DFT results

Q: What does r2SCAN+rVV10 give for cubic LaPd3 (110)/cubic lanthanum oxide (110) (remark: this method failed a lab check: work of separation)?
A: The work of separation is 1.76 J/m².

Task: estimate the r2SCAN+rVV10 result for Pm-3m TiRu(100) on Cmce Ba2PdF6(100) (remark: this method failed a lab check: work of separation).
Answer: work of separation 1.57 J/m²

Q: What does r2SCAN+rVV10 give for Im-3m Na(110) on Pm-3m TlBr(110) (remark: this method failed a lab check: work of separation)?
A: The work of separation is 0.584 J/m².

Task: estimate the r2SCAN+rVV10 result for rock-salt terbium monotelluride (100)/orthorhombic lead zirconate (001) (remark: this method failed a lab check: work of separation).
Answer: work of separation 1.96 J/m²

Task: estimate the r2SCAN+rVV10 result for Pnma Pd3B(001) on Fm-3m TaN(100).
Answer: work of separation 2.55 J/m², shortest distance across 2.28 Å and contact potential 1.87 eV

Q: What does r2SCAN+rVV10 give for CsCl-type PrCd (110)/fcc copper (111), fit 3?
A: The work of separation is 2.57 J/m², the shortest distance across is 2.64 Å and the contact potential is -1.54 eV.

Q: What does r2SCAN+rVV10 give for fcc platinum (111)/tetragonal Ta2Se (001), fit 2?
A: The work of separation is 1.38 J/m², the shortest distance across is 2.51 Å and the contact potential is 2.02 eV.

Task: estimate the r2SCAN+rVV10 result for orthorhombic strontium pyrotantalate (010)/cubic indium phosphide (100).
Answer: work of separation 0.732 J/m², shortest distance across 2.26 Å and interface dipole -0.341 eV

Task: estimate the r2SCAN+rVV10 result for tetragonal zinc diphosphide (001)/tetragonal calcium molybdate (001).
Answer: work of separation 0.652 J/m², shortest distance across 2.09 Å and interface dipole 0.518 eV

Task: estimate the r2SCAN+rVV10 result for fcc silver (111)/titanium disilicide (010) (Fddd).
Answer: work of separation 2.27 J/m², shortest distance across 2.51 Å and contact potential 0.0494 eV

Task: estimate the r2SCAN+rVV10 result for Pm-3m HoMg(110) on P213 CoSi(110).
Answer: work of separation 3.09 J/m², shortest distance across 2.61 Å and contact potential -1.33 eV

Q: What does r2SCAN+rVV10 give for trigonal Co2AlSi2 (01-11)/fcc copper (100), fit 3?
A: The work of separation is 2.87 J/m², the shortest distance across is 2.21 Å and the contact potential is 0.0320 eV.

Task: estimate the r2SCAN+rVV10 result for orthorhombic tetraindium triselenide (010)/cubic germanium telluride (100).
Answer: work of separation 0.318 J/m², shortest distance across 2.83 Å and interface dipole 0.0340 eV

Q: What does r2SCAN+rVV10 give for Td-TaIrTe4 (001)/β-Mo2N (100)?
A: The work of separation is 1.14 J/m², the shortest distance across is 2.72 Å and the contact potential is 0.607 eV.

Task: estimate the r2SCAN+rVV10 result for C2/m Ni3Sn4(001) on I-43d Sc4C3(110) (remark: this method failed a lab check: work of separation).
Answer: work of separation 2.21 J/m²

Q: What does r2SCAN+rVV10 give for hexagonal AuSn (0001)/trigonal dititanium oxide (0001), fit 2?
A: The work of separation is 3.05 J/m², the shortest distance across is 2.64 Å and the contact potential is -0.459 eV.

Q: What does r2SCAN+rVV10 give for a film of bismuth (0001) on β-gallia-type alumina (100) (remark: this method failed a lab check: a work of adhesion's change between two substrates)?
A: The work of separation is 0.290 J/m² and the work of adhesion (at most twice the metal's surface energy) is 0.286 J/m².

Task: estimate the r2SCAN+rVV10 result for body-centered tetragonal indium (001)/kagome CoSn (10-10), fit 3.
Answer: work of separation 2.02 J/m², shortest distance across 2.57 Å and contact potential -0.278 eV

Q: What does r2SCAN+rVV10 give for orthorhombic Si2CN4 (100)/orthorhombic beryllium silicon nitride (010)?
A: The work of separation is 2.28 J/m², the shortest distance across is 1.72 Å and the interface dipole is -0.351 eV.

Task: estimate the r2SCAN+rVV10 result for cubic YMg (111)/orthorhombic yttrium orthoaluminate (110), fit 3 (remark: this method failed a lab check: work of separation).
Answer: work of separation 2.03 J/m²

Q: What does r2SCAN+rVV10 give for rhombohedral copper indium oxide (01-12)/orthorhombic MgTe2O5 (110)?
A: The work of separation is 1.04 J/m², the shortest distance across is 2.09 Å and the interface dipole is -0.0786 eV.

Task: estimate the r2SCAN+rVV10 result for rock-salt holmium nitride (100)/rhombohedral alumina (0001).
Answer: work of separation 1.91 J/m², shortest distance across 1.86 Å and interface dipole 0.290 eV

Task: estimate the r2SCAN+rVV10 result for fcc silver (100)/rock-salt lithium fluoride (100), fit 2 (remark: this method failed a lab check: work of separation).
Answer: work of separation 0.368 J/m²

Q: What does r2SCAN+rVV10 give for tetragonal strontium molybdate (101)/cubic strontium fluoride (111)?
A: The work of separation is 0.525 J/m², the shortest distance across is 2.52 Å and the interface dipole is -0.192 eV.

Q: What does r2SCAN+rVV10 give for P42/mnm CoF2(110) on F-43m ZnTe(110)?
A: The work of separation is 0.305 J/m², the shortest distance across is 2.14 Å and the interface dipole is 0.351 eV.

Task: estimate the r2SCAN+rVV10 result for hexagonal titanium (10-10)/monoclinic Pd5B2 (100).
Answer: work of separation 4.50 J/m², shortest distance across 2.31 Å and contact potential -0.868 eV

Task: estimate the r2SCAN+rVV10 result for P4/mmm PdHg(101) on Fm-3m Cu(110), fit 4.
Answer: work of separation 2.45 J/m², shortest distance across 2.47 Å and contact potential 0.227 eV

Q: What does r2SCAN+rVV10 give for tetragonal lanthanum copper oxysulfide (001)/cubic silicon (110), fit 4?
A: The work of separation is 1.74 J/m², the shortest distance across is 2.21 Å and the interface dipole is -0.781 eV.

Q: What does r2SCAN+rVV10 give for tetragonal barium calcium tungstate (001)/orthorhombic strontium pyroniobate (010)?
A: The work of separation is 0.927 J/m², the shortest distance across is 2.28 Å and the interface dipole is -0.0331 eV.

Q: What does r2SCAN+rVV10 give for chalcopyrite silver aluminum telluride (101)/orthorhombic KAs (001)?
A: The work of separation is 0.612 J/m², the shortest distance across is 2.55 Å and the interface dipole is 2.30 eV.

Task: estimate the r2SCAN+rVV10 result for F-43m Li2AgSb(110) on Fd-3m Si(110).
Answer: work of separation 1.51 J/m², shortest distance across 2.53 Å and interface dipole -1.14 eV

Q: What does r2SCAN+rVV10 give for cubic LaRh2 (100)/fcc copper (100)?
A: The work of separation is 2.80 J/m², the shortest distance across is 2.39 Å and the contact potential is -0.623 eV.